Calculated properties

WTiSiGe3 (space group C2); DFT-LDA (remark: doubtful: it includes the strain energy of another functional's geometry); energy of formation -0.29 eV/atom
CaZn2GaSi (space group I4mm, tetragonal); DFT (r2SCAN); volume 18.2 Å³/atom